First-principles data

formula  space group  case  theory  remark  result
MgCdHg6S8  P-42m  neutral Cd-on-Hg antisite (site 1 of 3), 32-atom cell, from the pure elements  r2SCAN+SOC  doubtful: it includes the strain energy of another functional's geometry  defect formation enthalpy ΔHf -1.1 eV
Sr4BiBr5  C2/m  -  GW (G₀W₀@r2SCAN)  -  computed largest gap near EF 2.530 eV; computed energy separation between the highest filled and lowest empty states 2.530 eV
Sr2VN3  C2/c  Ti substituting for V, 1 in 4  r²SCAN  -  M_tot per cell 1 μ_B; maximum atom-resolved spin moment 0.241 μ_B
monoclinic ordered Hg0.6Zn0.4Se  Cm  neutral Zn vacancy (VZn) (site 1 of 2), periodic cell with 30 atoms  HSE06  -  computed largest gap near EF 0.803 eV; computed energy separation between the highest filled and lowest empty states 0.000 eV
monoclinic MgGa2GeO6 (100) surface  C2/c  8.3-Å-thick slab  LDA  -  ionization potential 7.7 eV
MnFe3Co  Cmmm  (100) surface, 7.9 Å film  HISS  -  computed VBM–CBM gap 0.0 eV
CaAlSi  I41md  Sb substituting for Si, 1 in 10  r2SCAN+SOC  doubtful: it includes the strain energy of another functional's geometry  ΔE_sub -0.2 eV
tetragonal BaPt2P2  I4/mmm  -  r2SCAN-L  -  electronic density of states near the Fermi level (within about 0.4 eV) 0.434 states/eV per atom